[r2SCAN] monoclinic HfO2 [P21/c], interstitial W, charge 0, atom: O with 3 Hf at 2.13 to 2.17 Å and 1 W at 2.17 Å, 2.2 Å from the defect (remark: the ground state's spin is unsure): O Bader charge q (ground state) = -1.29 e, defect-induced change in the Bader charge on oxygen = 0.00 e